Compound, Symmetry, System, Functional, Remark, CBM depth below vacuum [eV], measured
MgCdSSe(11-20) surface, P3m1, 16.7 Å thin film, PBE+D3(BJ), -, 4.02, -
PAsO₄, Pnma, "2D sheet, 1L", PBEsol+D3(BJ), -, 3.85, -
BiSbS₃, R3m, "2D sheet, thickness of 3 layers", r2SCAN+D3(BJ), doubtful, 5.11, -
TiSeTe, -, sheet, DFT (PBEsol), -, 5.27, -
alpha-TeI, -, "2D sheet, thickness of 2 layers", PBE+D3(BJ), -, 4.68, -
In₅NAs₄(11-20) surface, R3m, 4.2 Å thin film, DFT (PBE), -, 3.83, -
Hf₂ZrS₂Se₄, Cm, "2D sheet, thickness of 2 layers", TPSS, -, 5.08, -
GaN, -, "slab cut parallel to the (110) plane, approximately 10 Å thick", DFT-LDA, -, 4.47, -
CuI, P3m1, "2D sheet, thickness of 3 layers", PBEsol+D3(BJ), -, 3.05, CuI (F-43m): electron affinity = 3 eV
MgGeN₂(11-20) surface, R3m, 8.0 Å thin film, r2SCAN+D3(BJ), -, 4.07, -
ordered Hf₀.₅Ti₀.₅O₂(001) surface, C2/m, 13.0 Å thin film, optB88-vdW, -, 5.38, -
BiSb₃Se₄Te₂, -, 2D sheet, r2SCAN+D3(BJ), -, 4.71, -
ZrSnS₄, P2/m, "2D sheet, thickness of 3 layers", B3LYP, -, 6.00, -
3C-SiC, F-43m, "(110) surface, 15.4 Å film, hydrogen-capped", HSE06@PBE, -, 3.04, -
InGaZnO₄(11-20) surface, R3m, 5.0 Å thin film, DFT (PBEsol), -, 4.74, -
stishovite (SiO₂), P4₂/mnm, "(110) face, 8.8 Å thin film", DFT-LDA, -, 4.47, SiO2 (phase not stated): electron affinity = 0.9 eV
monoclinic GaAlO₃(100) surface, -, 17.7 Å thin film, HSE06@PBE, -, 3.43, -
sphalerite-type CdSe(110) surface, -, 8.6 Å thin film, HSE06 hybrid DFT, -, 3.95, "CdSe (hexagonal, P63mc): electron affinity = 4.95 eV"
CdHgTe2, P3m1, "(11-20) surface, 9.2 Å film", PBE+D3(BJ), -, 3.61, -
ordered AlP₀.₄As₀.₆(11-20) surface, R3m, 4.0 Å thin film, DFT (PBE), -, 3.72, -
InVC₂(11-20) surface, R3m, 8.5 Å thin film, HSEsol, -, 3.67, -
In₂GaAlSb₄(11-20) surface, R3m, 11.4 Å thin film, DFT (PBE), -, 4.05, -
4H-SnS2, P63mc, "sheet, 4 layers", PBEsol+D3, doubtful, 5.39, "SnS2 (P-3m1): electron affinity = 4.16 eV (single crystal, 300 K, slight surface contamination, possible band bending, XPS and IPES)"
Zr2TiSnS5Se3, -, sheet, r2SCAN meta-GGA, -, 5.96, -
Sc₂TiSiO₇(010) surface, Cm, 4.3 Å thin film, DFT (PBE), -, 2.08, -
ordered Sb₂Se₁.₅Te₁.₅, Pm, "2D sheet, 1L", HSE06@PBE, doubtful, 3.95, -
In₄NP₃(11-20) surface, R3m, 4.1 Å thin film, DFT (PBE), -, 3.86, -
AlN(110) surface, F-43m, 6.2 Å thin film, DFT (PBEsol), -, 3.31, "AlN (wurtzite, P63mc): electron affinity = 1.9 eV (298 K)"
ordered Sn₀.₅Ge₀.₅Te(010) surface, Cm, 8.6 Å thin film, r2SCAN meta-GGA, -, 3.96, -
α-Ga₂O₃(0001) surface, -, 4.5 Å thin film, PBEsol+D3(BJ), -, 4.11, Ga2O3 (C2/m): electron affinity = 4 eV
Na₂Be₂O₃(001) surface, P2₁/c, 12.3 Å thin film, PBEsol+D3(BJ), -, 1.55, -
GaAlAsSb(11-20) surface, R3m, 8.4 Å thin film, DFT (PBE), -, 4.02, -